DFT results

gas-phase reaction As(nPr)Cl2 → AsCl2 + nPr by r²SCAN-D4//PBE0-D3(BJ) => bond dissociation energy at 298 K (as an enthalpy) 231.9 kJ mol⁻¹
the gas-phase reaction GaH2(OEt) → GaH2 + OEt by ωB97M(2)//PBE0-D3(BJ) (remark: not checked against measurements) => bond dissociation energy at 298 K (as an enthalpy) 399.9 kJ mol⁻¹
gas-phase reaction GaBr3(py) → GaBr3 + pyridine, py: pyridine by PBE0-D3(BJ) (remark: this method missed its lab check) => bond dissociation energy at 298 K (as an enthalpy) 134.7 kJ mol⁻¹, reaction entropy change at 298 K, 1 bar 149 J/(mol K)
gas-phase reaction Y(guan)3 → Y(guan)2 + guan, guan: N,N'-diisopropyl-2-dimethylamidoguanidinato by ωB97M(2)//PBE0-D3(BJ) (remark: not checked against measurements; the functionals disagree widely) => bond dissociation energy at 298 K (as an enthalpy) 501.4 kJ mol⁻¹
gas-phase reaction Pb(NMe2)4 → Pb(NMe2)3 + NMe2 by ωB97M(2)//PBE0-D3(BJ) (remark: not checked against measurements) => bond dissociation energy at 298 K (as an enthalpy) 112.6 kJ mol⁻¹
the gas-phase reaction SnCl4(OH2) → SnCl4 + H2O by PBE0-D3(BJ) (remark: not checked against measurements) => bond dissociation energy at 298 K (as an enthalpy) 25.4 kJ mol⁻¹, reaction entropy change at 298 K, 1 bar 117 J/(mol K)
gas-phase reaction Si(NHtBu)(OMe)3 → Si(OMe)3 + NHtBu by CCSD(T)//PBE0-D3(BJ) (remark: not checked against measurements) => bond dissociation energy at 298 K (as an enthalpy) 462.1 kJ mol⁻¹
gas-phase reaction NiCl2(thf) → NiCl2 + THF, thf: tetrahydrofuran by r²SCAN-D4//PBE0-D3(BJ) (remark: this method missed its lab check) => bond dissociation energy at 298 K (as an enthalpy) 93.7 kJ mol⁻¹
gas-phase reaction ZrCp2Me2 → ZrCp2Me + Me by ωB97M(2)//PBE0-D3(BJ) (remark: not checked against measurements) => bond dissociation energy at 298 K (as an enthalpy) 264.2 kJ mol⁻¹
gas-phase reaction GaH2(NEtMe) → GaH2 + NEtMe by CCSD(T)//PBE0-D3(BJ) (remark: not checked against measurements) => bond dissociation energy at 298 K (as an enthalpy) 348.3 kJ mol⁻¹
gas-phase reaction SiCl4(NCMe) → SiCl4 + MeCN, NCMe: acetonitrile by PBE0-D3(BJ) (remark: not checked against measurements; a ligand is only loosely held) => bond dissociation energy at 298 K (as an enthalpy) 7.3 kJ mol⁻¹, reaction entropy change at 298 K, 1 bar 103 J/(mol K)
gas-phase reaction Ru(dmbd)(CO)3 → Ru(dmbd)(CO)2 + CO, dmbd: 2,3-dimethylbutadiene by ωB97M-V//PBE0-D3(BJ) (remark: this method missed its lab check) => bond dissociation energy at 298 K (as an enthalpy) 163.2 kJ mol⁻¹, reaction free energy at 298 K and 1 bar 114 kJ mol⁻¹, reaction free energy at 500 K and 1 bar 79 kJ mol⁻¹, reaction free energy at 700 K and 1 bar 45 kJ mol⁻¹
gas-phase reaction ZnCl2(NHMe2) → ZnCl2 + HNMe2 by CCSD(T)//PBE0-D3(BJ) (remark: not checked against measurements) => bond dissociation energy at 298 K (as an enthalpy) 113.3 kJ mol⁻¹
gas-phase reaction TiI → Ti + I by ωB97M-V//PBE0-D3(BJ) (remark: a ground state's spin is unsure) => bond dissociation energy at 298 K (as an enthalpy) 274.3 kJ mol⁻¹, reaction free energy at 298 K and 1 bar 247 kJ mol⁻¹, reaction free energy at 500 K and 1 bar 228 kJ mol⁻¹, reaction free energy at 700 K and 1 bar 209 kJ mol⁻¹
gas-phase reaction Pt(CO)3(PEt3) → Pt(CO)3 + PEt3 by CCSD(T)//PBE0-D3(BJ) (remark: not checked against measurements) => bond dissociation energy at 298 K (as an enthalpy) 120.3 kJ mol⁻¹
gas-phase reaction Ta(nPr)F4 → TaF4 + nPr by r²SCAN-D4//PBE0-D3(BJ) => bond dissociation energy at 298 K (as an enthalpy) 262.8 kJ mol⁻¹
gas-phase reaction Sc(iBu)Cl2 → ScCl2 + iBu by CCSD(T)//PBE0-D3(BJ) (remark: not checked against measurements) => bond dissociation energy at 298 K (as an enthalpy) 304.7 kJ mol⁻¹
gas-phase reaction Hf(NEtMe)(OMe)3 → Hf(OMe)3 + NEtMe by r²SCAN-D4//PBE0-D3(BJ) (remark: not checked against measurements) => bond dissociation energy at 298 K (as an enthalpy) 348.0 kJ mol⁻¹
gas-phase reaction AlH3(OH2) → AlH3 + H2O by ωB97M-V//PBE0-D3(BJ) (remark: this method missed its lab check) => bond dissociation energy at 298 K (as an enthalpy) 76.9 kJ mol⁻¹, reaction free energy at 298 K and 1 bar 43 kJ mol⁻¹, reaction free energy at 500 K and 1 bar 19 kJ mol⁻¹, reaction free energy at 700 K and 1 bar -3 kJ mol⁻¹
the gas-phase reaction HfBr → Hf + Br by ωB97M-V//PBE0-D3(BJ) (remark: not checked against measurements; spin-orbit coupling is treated only roughly) => bond dissociation energy at 298 K (as an enthalpy) 386.8 kJ mol⁻¹, reaction free energy at 298 K and 1 bar 359 kJ mol⁻¹, reaction free energy at 500 K and 1 bar 340 kJ mol⁻¹, reaction free energy at 700 K and 1 bar 320 kJ mol⁻¹
gas-phase reaction Mo(EtCp)(CO)2(NO) → Mo(EtCp)(CO)(NO) + CO by ωB97M-V//PBE0-D3(BJ) (remark: this method missed its lab check) => bond dissociation energy at 298 K (as an enthalpy) 198.2 kJ mol⁻¹, reaction free energy at 298 K and 1 bar 153 kJ mol⁻¹, reaction free energy at 500 K and 1 bar 120 kJ mol⁻¹, reaction free energy at 700 K and 1 bar 89 kJ mol⁻¹
gas-phase reaction PCl2(OiPr) → PCl2 + OiPr by ωB97M(2)//PBE0-D3(BJ) (remark: not checked against measurements) => bond dissociation energy at 298 K (as an enthalpy) 381.4 kJ mol⁻¹
gas-phase reaction SiF3(NMe2) → SiF2(NMe2) + F by ωB97M(2)//PBE0-D3(BJ) => bond dissociation energy at 298 K (as an enthalpy) 674.5 kJ mol⁻¹
gas-phase reaction NH2I → NHI + H by r²SCAN-D4//PBE0-D3(BJ) (remark: not checked against measurements) => bond dissociation energy at 298 K (as an enthalpy) 373.9 kJ mol⁻¹